Calculated properties

crystal	space group	theory	mass per unit volume [g/cm3]	energy above the convex hull of competing phases [meV atom⁻¹]	cohesive energy E<sub>c</sub> [eV atom⁻¹]	electronic density of states at the Fermi level N(E<sub>F</sub>) [per eV per atom]
Fe5Ni7	P4/mmm	DFT-r2SCAN	8.64	2	4.77	0.53